[GGA-PBE] Fe3Ni2 (space group No. 71), (001) surface, film thickness 6.6 Å: workfunction = 4.49 eV
[HSE06 hybrid DFT] ScIn3AlN5 (space group R3m), neutral O interstitial, 30-atom cell: computed largest gap near EF = 1.528 eV, computed HOMO-LUMO gap = 1.528 eV
[PBE+D3] Zn2SeTe (space group P-4m2): computed largest gap near EF = 0.995 eV, computed HOMO-LUMO gap = 0.995 eV [observed: ZnSe0.5Te0.5 (alloy, F-43m): band gap = 2.3 eV]
[GGA-PBE] ordered Ba0.5Sr0.5Hf0.5Zr0.5O3 (space group No. 123), indium substituting for zirconium (In(Zr)), substituted fraction x = 1/4 (remark: doubtful): total magnetic moment per cell = 0.390 Bohr magnetons, max. atomic spin moment ms = 0.033 Bohr magnetons
[PBE+D3(BJ)] ordered Sn0.5Ge0.5S2 (space group No. 10): computed band gap Eg = 0.82 eV
[GGA-PBEsol] gallium orthoniobate (space group No. 65), (010) surface, film thickness 13.4 Å: surface energy per unit area = 0.29 J/m2
[GGA-PBE] MnNi2 (space group No. 139), (110) surface, film thickness 9.3 Å: workfunction = 4.43 eV
[GGA-PBE] Hf3C2N (space group No. 71): D_calc = 12.95 g/cm³, mean NN distance = 2.297 Å, a-axis lattice constant = 3.263 Å, lattice constant b = 4.606 Å, unit-cell parameter c = 9.788 Å, mean N–neighbor distance (6 nearest neighbors) = 2.313 Å